| crystal | space group | case | functional | result |
|---|---|---|---|---|
| GaAlO3 | Cm | +1.5% biaxial strain in the (100) plane | MACE-MPA-0 (machine-learned potential) | energy difference ΔE with respect to the unstrained lattice 3.579 meV atom⁻¹; average in-plane stress (tensile positive) 3.685 GPa |
| tetragonal Nb2Zr2N3 | I4/mmm, tetragonal | +2.4% strain applied along the [110] axis | PET-OMat-S (machine-learned potential) | energy difference ΔE with respect to the unstrained lattice 5.808 meV atom⁻¹; longitudinal stress in uniaxial tension (+) or compression (−) 5.829 GPa |